DFT results

Compound & Symmetry & Case & Functional & Ionisation energy [eV] \\
\hline
low-temperature orthorhombic NaCN & Pmmn, #59 & (001) surface plane, 19.4 Å thin film & HISS & 8.81 \\